[HSE06 (partly with r2SCAN force constants) + T-matrix and Boltzmann transport] beta-Ga2O3 (C2/m), substitutional La impurity at the Ga site, octahedral Ga site, neutral charge state, defect concentration 1 × 10²⁰ cm⁻³, directionally averaged (remark: the same calculation in r2SCAN missed its lab check): phonon thermal conductivity at 200 K = 16.7 W/m-K, phonon thermal conductivity at 400 K = 9.02 W/m-K, phonon thermal conductivity at 600 K = 6.36 W/m-K
[r2SCAN with HSE06 band edges] CuAu-ordered AlGaAs2 (P-4m2), substitutional B impurity at the As site, chemically ordered alloy, elemental reservoirs (Δμi = 0 for all species) (remark: not checked against measurements): formation energy ΔEf with the Fermi level at the center of the bandgap = 2.73 eV, equilibrium charge state for a mid-gap Fermi level = -2 e
[HSE06 hybrid DFT] GeO2/Ge(110) stack, at interface 2 (remark: one small model of the interface; this method missed its lab check): height of the Ge valence band maximum above that of amorphous GeO2 = 3.41 eV, CB offset for electrons in germanium at the barrier of amorphous GeO2, EC(a-GeO2) − EC(Ge) = 1.11 eV
[r2SCAN with semicore states] reduced-density amorphous InGaZnO4 (ρ = 4.75 g cm⁻³), Ga atom (bonded to 4 O at 1.80 to 1.88 Å) (the higher in coupling of 2 such), defect-free, melt-quenched sample 4 (remark: such values missed their lab check; a learned potential made the glass): ⁷¹Ga NMR quadrupolar coupling parameter C_Q = -17.0 MHz
[DFT (PBEsol)] α-cristobalite SiO2(101) with 4.9 single silanols per nm², band of the bend of OH bonded to Si (one mode per cell) at the reacting site after the step O-H* + GaMe3 → O-GaMe2* + CH4, 1.6 nm² cell (remark: not checked against measurements; the product may have lower forms; rough, from few k-points): IR intensity per cell summed over both in-plane directions = 37 km/mol
[r2SCAN meta-GGA] NbP (I4_1md), unsupported Ø 0.78 nm nanowire with [110] axial orientation, made, modeled as a periodic Nb7P7 cell of 14 atoms (remark: magnetic here, unlike the bulk, perhaps spuriously): largest local magnetic moment on any atom = 0.47 μB, minimum local magnetic moment (negative if antiparallel to the largest) = -0.05 μB, net magnetic moment per 14-atom cell (sum of atomic moments) = 1.38 μB
[r2SCAN+rVV10] one He atom on free-standing monolayer 1H-WSe2 with two Se vacancies, one in each face and as close as they can be, at the transition state for passing through (remark: bonds of the sheet break open): distance d from the membrane midplane = 0.34 angstrom, in-plane distance from the defect centre = 1.31 angstrom, Bader charge on He = -0.13 e, d_min(guest He–sheet W) = 1.83 angstrom, pore dilation (average lateral displacement of the closest sheet atoms away from the guest species) = 0.35 angstrom, maximum displacement of the membrane atoms = 0.41 angstrom
[r2SCAN-D4/SMD//B3LYP-D4 with 12 explicit outer waters] aqueous-phase complexation of [AlF4(H2O)2]⁻ with F⁻ yielding [AlF5(H2O)]²⁻ and H2O (remark: the same calculation in ωB97M-V/SMD missed its lab check; the method's mean absolute error on like measurements is 1.9 log units): log K for binding at 25 °C = -2.9